Computed values

Nb10CoRh [C2/m] by HISS (remark: doubtful: the cell and its end members may not have kept one structure) => energy of mixing from Nb5Rh and Nb5Co in the Cmmm structure 2.809 meV/atom